First-principles data

reactant-side complex (gas-phase ligand exchange, YCl₃ + SiH₂I₂ → YCl₂I + SiH₂ClI), 2S+1 = 1 | ωB97X-D3(BJ) | length of the Y–Cl bond that is cleaved in the reaction: 2.46 Å | Mayer bond order for the yttrium–chlorine bond that undergoes cleavage in the reaction: 0.97 | length of the Si–I bond that is cleaved in the reaction: 2.43 Å | Mayer bond order for the silicon–iodine bond that undergoes cleavage in the reaction: 1.09 | Y-I bond distance (bond that forms during the reaction): 3.14 Å | yttrium-iodine bond order from Mayer analysis for the bond that the reaction forms: 0.30